With r2SCAN on HSE06 geometries, we obtain for a Ti-for-Hf substitution (Ti(Hf)) in polar orthorhombic HfO₂ (Pca2₁) (charge +2, spin 1, about C1 symmetry, nucleus: Hf with 7 O at 2.10 to 2.22 Å, 3.26 Å from the atom with the most spin) (remark: a lower, rearranged state exists; the electron may be partly the host's own) a Voronoi spin population of the atom of -0.009 electrons.
Calculations on AbC/AbC-stacked PtSSe over SnS₂ (Se, Pt and S planes from the bottom up) (stacking notation starts at the bottom, capitals mark anions, common in-plane lattice imposed on the layers) with optB86b-vdW (remark: not checked against measurements) yield an electrostatic potential step Δφ across the slab (vacuum above minus below) of -739.4 mV, an in-plane rigid-layer mode frequency of 19.5 1/cm and an interlayer breathing mode frequency in the rigid-layer approximation of 27.1 1/cm.
Calculations on the band of the twist of SiH2 bonded to two Si (mixed with the wag of SiH2 bonded to two Si; rock of SiH3 bonded to Si; one mode per cell) at the reacting site after the step Si2H6(g) → Si2H5* + H* (at the two atoms of one dimer (bare Si and bare Si)) on Si₀.₅Ge₀.₅(001)-2×1 (clean) (slab model with a cell area of 2.5 nm²) with rev-vdW-DF2 (remark: not checked against measurements; the product may have lower forms) yield an IR intensity per cell with the field normal to the surface of 7.6 km/mol.
Calculations on the band of the torsion of OH bonded to Si (one mode per cell) at the reacting site before the step Hf-O-H* + HfCl4 → Hf-O-HfCl3* + HCl (earlier: HfCl4 binds at O-H and loses Cl as HCl, then H2O replaces the grafted group's Cl with OH, releasing HCl (three times)) on low-cristobalite SiO₂(101) (single-silanol coverage: 4.9 nm⁻²) (slab model with a cell area of 1.6 nm²) with r2SCAN+rVV10 (remark: such values missed their lab check in r2SCAN+rVV10) yield a harmonic frequency ω of 814 1/cm.
With HSE06 on r2SCAN geometries, we obtain for an O atom (bonded to 1 In, 1 Ga and 2 Zn at 1.94 to 2.14 Å) in amorphous In-Ga-Zn oxide (In:Ga:Zn = 2:1:3) (defect-free, quenched sample 6) (remark: such values missed their lab check; a learned potential made the glass; the sign means little, as η is near 1) an electric quadrupole coupling constant C_Q of the O-17 nucleus of 4.13 MHz.
With r2SCAN+rVV10, we obtain for Al/H co-substituted polar orthorhombic Hf₀.₅Zr₀.₅O₂, Al at 3.12% of the cation sublattice and H at 1.56% of the anion sublattice (stress-free, Zr₁₆Hf₁₅AlO₆₃H SQS supercell, one configuration) (remark: not checked against measurements) a one third of the trace of the optical dielectric tensor of 4.88.
Calculations on a substrate-free SnO₂ film (tetragonal rutile, P42/mnm) with (110) orientation and 6 layers of cations (2 × 1 lateral supercell, no passivation, Zn_Sn ×1 and V_O ×1 per 43 Å² cell, dopants in the mid-slab layers) with PBEsol on r2SCAN+rVV10 geometries (remark: not checked against measurements) yield a solution energy (taking up wurtzite ZnO and giving off rutile SnO2) of 2.095 eV per Zn and a doping-induced change in vacuum-level offset (absolute value) of 0.00 eV.
With PBEsol, we obtain for the band of the umbrella of CH3 bonded to N (mixed with the antisymmetric deformation of CH3 bonded to N; 6 modes per cell) at the reacting site after the step Si-H* + Hf(NMe2)4 → Si-Hf(NMe2)3* + HNMe2 on 4H-SiC(0001) with each surface Si atom singly terminated by hydrogen (slab model with a cell area of 1.0 nm²) (remark: the product may have lower forms) a harmonic vibrational frequency (intensity-weighted average) of 1374 1/cm.
With harmonic transition-state theory on r2SCAN+rVV10//rev-vdW-DF2, we obtain for the decomposition of SiHCH₃* to SiCH₃* and H* on the Sc/Si-terminated (010) surface of ScSi indexed with c < a < b (remark: the same calculation in rev-vdW-DF2 missed its lab check on barriers) a log10(k_f/s⁻¹) at 200 °C of 8.2, a log10(k_f/s⁻¹) at 300 °C of 9.0, a log10(k_f/s⁻¹) at 400 °C of 9.6 and a log₁₀(k_−1/s⁻¹), reverse step, per site with θ = 1 for each reacting adsorbate, T = 300 °C of 7.2.
With one-shot HSE06 on r2SCAN+rVV10 orbitals and geometries, we obtain for a free-standing (112) film of 8 cation layers cut from tetragonal (P42/nmc) ZrO2 (indexed on a 3.6 × 3.6 × 5.2 Å cell, with 1 HF taken up on each face per 37 Å² cell) (remark: not checked against measurements; the bare film is only metastable; it may have no barrier to the lower form; sensitive to the arrangement of H; only metastable) an IP − IP_bare (each from the bulk valence band edge and averaged over both faces) of 1.50 eV.
Calculations on B solute at the Σ19(116)[11̄0] symmetric tilt GB in bcc W (interstitial occupancy, solute areal density of 3.23×10¹⁴ cm⁻²) with PBEsol + Landauer transport (remark: the same calculation in r2SCAN missed its lab check on pure metals' clean boundaries; the functionals differ widely on the added resistance; may not be converged) yield a Δγ_GB (specific resistance change from the clean GB) of -0.020 fΩ m², an areal resistance of 1.16 fΩ m², an average reflection probability R of 52.7 % and a G/A (Landauer) of 0.4538 ×10¹⁵ S/m².
Calculations on the recoil ejection of Mo from the surface of pristine Mo(100) (0 K, 0.79 nm² cell, outermost Mo kicked outward along the normal, 9 Mo-Mo bonds to the surface) with r2SCAN+rVV10 on r2SCAN geometries (remark: the same calculation in r2SCAN missed its lab check on differences between elements' cohesive energies) yield a vertical dissociation energy for removing a neutral molybdenum atom at fixed geometry of 6.76 eV.